First-principles data

[r2SCAN+rVV10 with HSE06 band edges] film of PbS(110) (Fm-3m) on Ge(110) (Fd-3m), coincidence cell 3: valence offset (film less substrate) = -0.606 eV, conduction offset (film less substrate) = -0.833 eV
[r2SCAN+rVV10] F-43m InP(100) on C2/c Ba2ZnO3(001), fit 2: shortest distance across = 1.66 Å
[an optimally tuned hybrid (PBE-based)] RbSO2F (rubidium fluorosulfite) (P21/m): tuned share of exact exchange at short range = 38.4 %, spread of the Wannier function that it's tuned on = 1.99 Å²
[r2SCAN+rVV10] vertical MoxW1−xS2 (x = 0.75)/In2Se3-tet heterostructure of monolayers: binding energy = 14.7 meV/Å², spacing = 3.46 Å, interface dipole = 0.0292 eV